Computed values

DFT (r2SCAN) predicts that CoIrOs4Si2 in P-4m2, No. 115 has a minimum optical phonon frequency ω_min at the Γ point (imaginary modes negative) of 37.52 cm-1. DFT (PBEsol) gives Na2SnF6 in P-31m a C33 of 68.99 GPa, a C44 of 33.66 GPa, a Poisson's ratio (Voigt–Reuss–Hill average) of 0.279, an isotropic aggregate V_P of 4.466 km s⁻¹, an isotropic aggregate V_S of 2.473 km s⁻¹ and a Debye temperature (elastic) of 342.2 K. PBE0 predicts that BaP10Si7 in P1, No. 1 (biaxial ε_∥ = +1.6%, (001) plane) has a calculated minimum direct band gap of 2.172 eV. DFT (r2SCAN) predicts that AgAlGa2La in I-4m2, No. 119 has an average volume per atom of 20.4 Å^3/atom.